Calculated properties

* gas-phase ion-pair dissociation e⁻ + BH(NH2) → B(NH2)⁺ + H⁻ + e⁻: B2GP-PLYP-D3(BJ)//ωB97X-D3(BJ) (remark: not checked against measurements) thermochemical threshold energy at 0 K 11.35 eV
* In3AlAs4 (space group P-43m), Fe dopant on an Al site (FeAl), chemically ordered alloy: r2SCAN+rVV10 distance from the Fe atom to its nearest neighbour, As (charge 0) 2.42 Å, displacement of the Fe atom from the lattice site (charge 0) 0.01 Å, distance from the Fe atom to its nearest neighbour, As (charge -1) 2.43 Å, displacement of the Fe atom from the lattice site (charge -1) 0.00 Å
* 4H-carborundum, Hf dopant on a C site (HfC), 4H polytype, C(h) site, neutral, Hf relaxed off-site into an interstitial-vacancy-like configuration, defect concentration 1×10²⁰ cm⁻³, directionally averaged: r2SCAN + T-matrix and Boltzmann transport (remark: this method missed its lab check) reduction of the lattice thermal conductivity at 300 K 77 %, added thermal resistivity at 300 K 7.8 m K/kW
* zircon-type hafnium(IV) silicate, H interstitial defect (H_i), charge 0, spin 1/2, about C2 symmetry, nucleus: O with 1 Si at 1.64 Å and 2 Hf at 2.12 to 2.29 Å, 1.92 Å from the atom with the most spin, mean of 2 alike: DFT-HSE06 (remark: this charge is never the stable one) net p spin on the atom (in its PAW sphere) 0.094 electrons
* amorphous SiBCN with 8% H (modelled as Si28B24N54C8H10), reaction Si-C + NH3 → Si-NH2 + H-C of one molecule with one Si-C bond, at one 1.77 Å bond picked for a low transition state and for a low product, with the attacked Si bonded to 2 N and 1 C, and the leaving C to 1 B and 2 Si at angles of 110° and 117° to the bond: rev-vdW-DF2 on r2SCAN+rVV10 geometries (remark: not checked against measurements; the glass is a bond-switching model; this glass's gap and easiest reactions may be those of defects) energy of the molecule beside the bond before it reacts (relative to the free gas and the empty glass) -1.70 eV
* a shorted capacitor of wurtzite Al0.67Sc0.33N (0001) between Ti-ended TiN(111) electrodes, 8 cation planes thick, ordered alloy with zigzag chains of the rarer cation, at -1% biaxial strain, rock-salt TiN strained to fit the film, abrupt single-domain model, planes counted from the interface that the polarization points away from: r2SCAN+rVV10 (remark: not checked against measurements; the electrode is strained by up to 6.5%) out-of-plane polar cation-anion offset in cation plane 7 0.56 Å, out-of-plane polar cation-anion offset in cation plane 8 0.60 Å
* an adlayer of Me-amd on Co/Si-terminated CoSi2(110), 1.21 nm² cell, Me-amd: N,N'-dimethylacetamidinate: rev-vdW-DF2 work function (0.8 per nm²) 3.92 eV, mean Bader charge per adsorbate (0.8 per nm²) -0.64 e, work function (1.6 per nm²) 3.16 eV, mean Bader charge per adsorbate (1.6 per nm²) -0.69 e, work function (2.5 per nm²) 2.68 eV, mean Bader charge per adsorbate (2.5 per nm²) -0.73 e
* aqueous Si-O scission with the HF/H3O⁺ pair as the etchant (Si(OH)3-OSiH3 cluster for SiO2), 3 extra explicit H2O, [preassociated etchant] = 1 M, associative mechanism: LC-ωPBE-D3(BJ)/SMD//B3LYP-D4 (remark: this method missed its lab check) Gibbs energy of the reactant complex relative to the separated reactants (25 °C) 27.4 kJ/mol, Gibbs energy of the first transition state relative to the separated reactants (Si-F forms and H transfer, 25 °C) 67.4 kJ/mol, Gibbs energy of the first intermediate relative to the separated reactants (adduct, 25 °C) 47.2 kJ/mol, Gibbs energy of the second transition state relative to the separated reactants (H transfer, 25 °C) 50.0 kJ/mol, Gibbs energy of the second intermediate relative to the separated reactants (adduct, 25 °C) 42.9 kJ/mol, Gibbs energy of the third transition state relative to the separated reactants (Si-O breaks, 25 °C) 48.3 kJ/mol
* amorphous SiO2, one Cl2 molecule, at one cell's bottleneck, in a ring of 8 Si and 8 O atoms, centred 2.08 Å from the nearest atom of the undisturbed glass, closest contact Cl to O 2.78 Å: transition-state theory on r2SCAN+rVV10 (remark: not checked against measurements; a learned potential made the glass; may hold only below about 10^2 Pa; uncertain by an order of magnitude or more; a real film may be far more permeable) log10 of the permeability in mol/(m s Pa) (that cell's, dilute gas, 25 °C) -37.2
* Ca-Ti co-doped wurtzite AlN with 8.33% Ca and 8.33% Ti on the cation sites, (0001) film, +1% biaxial strain, one Al40Ca4Ti4N48 SQS: DFT-r2SCAN (remark: the same calculation in r2SCAN+rVV10 missed its lab check) electromechanical coupling kt² 10.9 %
* the aqueous cleavage of the Si-H bond of Si(SiH3)3-H (a cluster model of silicon) by water (helped by NH3), 3 further explicit waters, etchant at 1 mol/L, associative path: ωB97M-V/SMD//B3LYP-D4 (remark: this method missed its lab check) gas-phase electronic part of the Gibbs energy barrier at 25 °C 74.4 kJ/mol, continuum solvation part of the Gibbs energy barrier at 25 °C -17.2 kJ/mol, zero-point part of the Gibbs energy barrier at 25 °C -5.3 kJ/mol, thermal enthalpy part of the Gibbs energy barrier at 25 °C -2.1 kJ/mol, entropic (-TΔS) part of the Gibbs energy barrier at 25 °C 59.1 kJ/mol
* CH3NC(CH3)NCH2 adsorbed on Ir(111): detailed balance with unit sticking on optB88-vdW//rev-vdW-DF2 (remark: the same calculation in rev-vdW-DF2 missed its lab check on binding energies) log10 of the desorption rate constant in s⁻¹ (200 °C) -13.9, log10 of the desorption rate constant in s⁻¹ (300 °C) -8.1, log10 of the desorption rate constant in s⁻¹ (400 °C) -4.1
* Fe/1T-ZrS2 monolayer with one upper-face S monovacancy (one Fe atom, no substrate), adsorbed state for incidence from below: r2SCAN+rVV10 Bader charge of Fe 0.38 e, Hirshfeld moment of Fe 2.36 μB, net spin moment 2 μB, shortest Fe-S distance 2.20 Å, shortest Fe-Zr distance 2.78 Å
* hydroxylated α-Al2O3(0001), with 15.3 bridging OH per nm², reaction O-H* + ZrCp(NMe2)3 → O-Zr(C5H5)(NMe2)2* + HNMe2 (first ligand exchange), 1.37 nm² cell: r2SCAN+rVV10 H-N distance at the transition state (a bond that the reaction forms) 1.30 Å, Zr-O distance at the transition state (a bond that the reaction forms) 2.32 Å, O-H distance at the transition state (a bond that the reaction breaks) 1.24 Å, Zr-N distance at the transition state (a bond that the reaction breaks) 2.32 Å, lower bound on the transition state's imaginary frequency 1139 cm-1
* gas-phase reaction CdI2 → CdI + I: PBE0-D3(BJ) Cd-I distance to the leaving ligand in the reactant 2.579 Å, total Wiberg-Mayer bond order to the leaving ligand 0.57, relaxed force constant of the bond that breaks 164 N/m, Bader charge on the leaving ligand in the reactant -0.39 e, electronic dissociation energy to unrelaxed fragments 312 kJ/mol
* Li-Nb co-doped wurtzite GaN with 4.17% Li and 4.17% Nb on the cation sites, fully relaxed, single Ga44Li2Nb2N48 SQS: DFT-r2SCAN (remark: not checked against measurements) longitudinal sound speed along c at open circuit 7.80 km/s
* clean Cu(100), ordered monolayer of the phosphonic acid C6H7O3P (R-PO(OH)2 → RPO3H* + ½ H2, R = phenyl), areal density 4.51 nm⁻², 2-molecule supercell: r2SCAN+rVV10 on rev-vdW-DF2 geometries (remark: this kind of calculation missed its lab check; such changes were mostly too negative) change in work function on coating -1.81 eV
* Si3Ge (P-4m2) with As on 2.08% of the Si sites (7.5×10²⁰ cm⁻³), ordered alloy, periodic array of neutral dopants, site beside 2 Si and 2 Ge, at the undoped r2SCAN lattice, site symmetry mm2, no spin-orbit coupling: HSE06 on r2SCAN geometries (remark: this method missed its lab check; another form is close in energy, and other methods may prefer it) optical effective mass (undoped host with as many electrons in rigid bands) 0.433 m_e, unscreened plasma energy (undoped host with as many electrons in rigid bands) 1.55 eV
* OH- and H-passivated Si(100)-(2×1) with one of each on every dimer and the OH groups lined up on a single side of the row, reaction O-H* + HfCl4 → O-HfCl3* + HCl, 1.18 nm² supercell: r2SCAN+rVV10 length of the new Hf-O bond in the product 1.92 Å
* near-interface O vacancy with 2 N substituted for 2 O beside it, for amorphous HfO2 on amorphous InGa3Zn2O8, 0.2 Å into the a-HfO2 from interface 1: TASK (remark: one site in one model; the glass itself may hold the carrier; includes a wider rearrangement of the stack; the defect moves or rebonds away from this site; the same calculation in HSE06 missed its lab check) transition level above valence band of amorphous InGa3Zn2O8 (+3/+2) 1.97 eV
* gaseous Ti(vinyl)Cl3, name: trichloro(vinyl)titanium: B2GP-PLYP-D3(BJ)//ωB97X-D3(BJ) (remark: not checked against measurements) vertical ionization energy 10.54 eV, adiabatic ionization energy (the cation is rearranged) 9.14 eV, vertical electron affinity 1.69 eV, adiabatic electron affinity 2.20 eV, anion vertical detachment energy 2.57 eV
* Y/F co-doped Hf0.5Zr0.5O2 (antipolar o-phase, Pbca, 6.25% Y on cation sites, 3.12% F on anion sites), fully relaxed, single Hf15Zr15Y2O62F2 SQS: HSE06 on r2SCAN+rVV10 geometries (remark: not checked against measurements) calculated band gap (counting any defect levels) 5.66 eV
* third transition structure along the Si–N scission pathway for the aqueous reaction of HF with silicon nitride modeled as a Si(NH2)(OH)2-NHSiH3 cluster, 3 further explicit waters, etchant at 1 mol/L, associative path; at this point: 2 H transfers: B3LYP-D4/C-PCM Si-N distance (bond to the leaving group) 1.977 Å, magnitude of the imaginary frequency 798 cm-1
* clean W(110), reaction PhPO3H2 → C6H6O3P* + H* (by O-H scission; PhPO3H2 = phenylphosphonic acid), 1.13 nm² supercell: rev-vdW-DF2//r2SCAN+rVV10 (remark: r2SCAN+rVV10 missed its lab check on barriers) activation barrier (from the adsorbed state) 0.10 eV, transition-state energy (relative to the separated reactants) -3.76 eV
* wurtzite GaN (space group P63mc), F on N's site next to interstitial H, charge +1: DFT-r2SCAN (remark: such values missed their lab check) initial-state N 1s binding-energy shift from the perfect crystal (mean over 2 atoms 3.0 Å from the defect's centre) 0.37 eV, initial-state N 1s binding-energy shift from the perfect crystal (mean over 2 atoms 3.1 Å from the defect's centre, the lower in value of 2 sorts there) 0.32 eV, initial-state N 1s binding-energy shift from the perfect crystal (one atom 3.1 Å from the defect's centre, the higher in value of 2 sorts there) 0.57 eV, initial-state N 1s binding-energy shift from the perfect crystal (one atom 3.2 Å from the defect's centre, the lower in value of 2 sorts there) 0.51 eV, initial-state N 1s binding-energy shift from the perfect crystal (mean over 2 atoms 3.2 Å from the defect's centre, the higher in value of 2 sorts there) 0.65 eV, initial-state N 1s binding-energy shift from the perfect crystal (one atom 3.3 Å from the defect's centre) 0.57 eV
* a-In-Ga-Zn-O (In:Ga:Zn = 1:1:2) containing an H_i defect, model 8 (162 atoms/cell), Fermi level at E_C, reservoir ½H2: HSE06 (relaxed in HSE06) (remark: a learned potential made the glass; the activation energy is too high, to judge by measurements) lowest formation energy plus long-range migration barrier (charge +1) 0.31 eV
* second transition state in the aqueous oxidation of the Si-C bond of Si(OH)3-CH2SiH3 (a cluster model of SiC or SiCO) by peracetic acid, 3 further explicit waters, etchant at 1 mol/L, multistep oxidation; at this point: C-O forms, Si-C breaks, O-O breaks and 3 H transfers: B3LYP-D4/C-PCM Si-C distance (bond to the leaving group) 2.076 Å, magnitude of the imaginary frequency 510 cm-1
* gas-phase reaction Sr(thd)2 → Sr(thd) + thd, thd: 2,2,6,6-tetramethyl-3,5-heptanedionato: r2SCAN-D4//PBE0-D3(BJ) (remark: not checked against measurements) bond dissociation enthalpy at 298 K 484.0 kJ/mol
* polar orthorhombic (Pca21) HfO2 with Ca on 3.12% of the cation sites and compensating vacancies on 1.56% of the O sites, (111) layer under equibiaxial strain of -1%, one Hf31CaO63 special quasi-random cell, domain-wall-free polarization reversal through the tetragonal phase: r2SCAN+rVV10 (remark: not checked against measurements) switching barrier 69.9 meV per formula unit, energy of the reversed state relative to the start, with the dopants left in place 20.6 meV per formula unit, spontaneous polarization (half the charge switched along c) 51.3 μC/cm², spontaneous polarization (normal to the film) 30.2 μC/cm²
* the gas-phase reaction InMe3(py) → InMe3 + pyridine, py: pyridine: a collision-limit estimate on PBE0-D3(BJ) (remark: not checked against measurements) log10 of an upper bound on the high-pressure rate constant in s⁻¹ (200 °C) 10.4, log10 of an upper bound on the high-pressure rate constant in s⁻¹ (300 °C) 11.7, log10 of an upper bound on the high-pressure rate constant in s⁻¹ (400 °C) 12.6
* polar orthorhombic (Pca21) HfO2 with Si on 3.12% of the cation sites and uncompensated vacancies on 3.12% of the O sites, stress-free, one quasi-random Hf31SiO62 cell: DFT (LDA) (remark: not checked against measurements) Hill bulk modulus 226 GPa, Hill shear modulus 112 GPa
* Si(CH3)3(OC(CH3)(CHC(CH3)(O)))* → acac* + Si(CH3)3* on Ru(0001), acac: acetylacetonate: RPBE//rev-vdW-DF2 energy of the transition state relative to the gas-phase reactant 1.51 eV